Simulation summary

PBEsol+DMFT run on MnAsSe, (001)-oriented film, about 8 Å thick (on the ordered crystal's own axes), with P for the outermost As finished: largest lasting moment of a d shell in the paramagnet = 2.685 μB, largest instantaneous moment of a d shell = 3.040 μB